Calculated properties

Within DFT-PBEsol, CaGa2Se4 in #66 is found to have an electron band mass of 0.34 m_e.